We ran r²SCAN+rVV10 on CsBBr<sub>3</sub> (Pnnm, #58) and found that its nearest-neighbour B–B distance is 1.70 Å, its B–Br nearest-neighbor distance is 2.07 Å and its Cs–Br nearest-neighbor distance is 3.67 Å.

We ran r²SCAN+rVV10 on Sb<sub>2</sub>OF<sub>8</sub> (P2/c, #13) and found that its volume is 13.7 Å^3/atom.